Y2Sc4Ge3O2 in I4/mmm, no. 139, H(i)^0 center, supercell size: 33 atoms, reference: pure elements
functional: SevenNet-l3i5 (machine-learned potential)
defect formation energy: -0.3 eV

TiNi2Si6 in P-3m1, no. 164, (10-10) face, 6.4 Å thick film
functional: HSEsol
work function: 5.0 eV

ScZrRuGa in P4mm, no. 99
functional: GGA-PBEsol
elastic constant C13: 107.7 GPa
elastic constant C33: 147.1 GPa
elastic constant C44: 76.19 GPa
Poisson's ratio (Hill average): 0.300
longitudinal speed of sound in a polycrystal: 5.340 km/s
transverse speed of sound in a polycrystal: 2.852 km/s

BaBiSbB2O7 in R3
functional: GGA-PBEsol
hole mass (harmonic mean over directions): 1.186 m_e
highest zone-centre vibration of the computed cell: 968.7 cm⁻¹

Fe5Co4 in I4/mmm, no. 139
functional: r2SCAN meta-GGA
density of states within about 0.2 eV of the Fermi level: 0.441 states/eV per atom
spin polarisation near the Fermi level: -42.66 %
largest spin moment on one atom: 3.019 μB

zincblende indium(III) phosphide, Co(In) center, 1 out of 16
functional: DD-PBE0
calculated gap between filled and empty levels: 0.000 eV
largest spin moment on one atom: 1.955 μB

InAl2PSb2 in P3m1, no. 156
functional: MS-B86bl
remark: doubtful: the gap is so narrow that the bands may be crossed or inverted
calculated smallest direct gap: 0.134 eV

C49 titanium disilicide in Cmcm, no. 63, Mo(Si) center (12-fold site), Mo doping level: 25%
functional: r2SCAN meta-GGA
density of states within about 0.4 eV of the Fermi level: 0.472 states/eV per atom

BaCaC2O6 in P2_1/m, no. 11, (010) face, 7.8 Å thick film
functional: r2SCAN meta-GGA
ionization potential: 5.8 eV

GeSb2Te4 (GST124) in R-3m, no. 166, P(Te) center (next to 3 Ge and 3 Te), 1 out of 16
functional: revTPSS
density of states within about 0.4 eV of the Fermi level: 0.457 states/eV per atom

Pt3PdNi2Si6 in Pmm2, no. 25
functional: r2SCAN meta-GGA
bulk modulus: 182 GPa

YPt2Zn in P4/mmm, neutral Y vacancy, 32-atom cell
functional: GGA-PBEsol
density of states within about 0.4 eV of the Fermi level: 0.311 states/eV per atom

InGa4Bi, (11-20) film, about 7 Å thick
functional: HSE06 hybrid DFT
calculated band gap: 0.0 eV

CuI (cuprous iodide), V(Cu)^0 center in a sheet, periodic cell with 36 atoms
functional: r2SCAN+D3(BJ)-ATM
remark: doubtful
work function: 5.1 eV

Na4NiPtSe4 in Cm, no. 8
functional: GGA-PBEsol
bulk modulus: 36 GPa

Cd4ZnSeTe4 in Cm, neutral Te vacancy (site 1 of 4), 30-atom cell
functional: GGA-PBEsol
mean outward shift of the defect site's first shell of neighbours: -0.404 Å
largest shift of a host atom: 0.864 Å

TiSi (titanium monosilicide) in Cmmm, no. 65
functional: GGA-PBEsol
density of states within about 0.2 eV of the Fermi level: 0.542 states/eV per atom
mean Fermi velocity: 4.387 10⁵ m/s

AcCuTeO6 in P312, no. 149
functional: BEEF-vdW
largest spin moment on one atom: 0.889 μB

HfTaV2Ge2 in P4mm, Sc substituting for Hf, 1 in 4
functional: r2SCAN meta-GGA
lattice constant a: 3.628 Å
lattice constant c: 7.181 Å
mean distance from the doped site to its 5 nearest neighbours: 2.688 Å
change in volume per atom: 0.124 %

Zr2TiRh3 in Immm
functional: PET-OMat-S (machine-learned potential)
volume: 17 Å³ per atom

Ca2Au2AsSb in P3m1, neutral Sb vacancy, 24-atom cell
functional: GGA-PBEsol
density of states within about 0.4 eV of the Fermi level: 0.147 states/eV per atom

ZnGaBi in F-43m, neutral Zn-on-Bi antisite, 24-atom cell, from the pure elements
functional: r2SCAN+SOC
remark: doubtful: it includes the strain energy of another functional's geometry
defect formation energy: 0.1 eV

Ag2ZnSiTe4 in I-42m, no. 121, Sb(Si) center, 1 out of 5
functional: HSE06 hybrid DFT
largest spin moment on one atom: 0.132 μB

ordered PbSe0.8Te0.2 in Immm, no. 71, (100) face, 8.7 Å thick film
functional: DFT-LDA
calculated smallest direct gap: 0.765 eV

W8Mo in I4/mmm, no. 139, Mo(W)^0 center (next to 2 Mo and 6 W), 27-atom cell, W-rich growth conditions
functional: r2SCAN meta-GGA
defect formation energy: 0.0 eV

CaAl4 in I4/mmm
functional: GGA-PBEsol
volume: 21 Å³ per atom

HgAsP in R3m, no. 160
functional: r2SCAN meta-GGA
shear modulus (Hill average): 13.53 GPa
Young's modulus (Hill average): 34.26 GPa
elastic constant C11: 95.58 GPa
elastic constant C12: 19.69 GPa
elastic constant C13: 6.95 GPa

PtNi2B in Cmcm, no. 63, (001) face, 10.5 Å thick film
functional: GGA-PBEsol
surface energy: 2.2 J/m²

CsKPb2Bi2 in Cm, Sn substituting for Bi, 1 in 12
functional: GGA-PBEsol
remark: doubtful: this method may have relaxed the cell to another structure than the given one
density of states within about 0.4 eV of the Fermi level: 0.298 states/eV per atom

RbK2I3 in P-3m1, neutral Rb vacancy, 24-atom cell, from the pure elements
functional: DFT-LDA
defect formation energy: 4.5 eV

TaW2Mo8 in C2/m, no. 12, (110) face, 8.3 Å thick film
functional: HSE12s
density of states within about 0.2 eV of the Fermi level: 0.691 states/eV per atom

MoTe2 (molybdenum ditelluride) in P-6m2, no. 187, 2D sheet, 4 monolayers
functional: r2SCAN+rVV10
ionization potential: 5.1 eV
measured: MoTe2 (P63/mmc): ionisation energy = 4.9 eV ((0001) face, photoemission)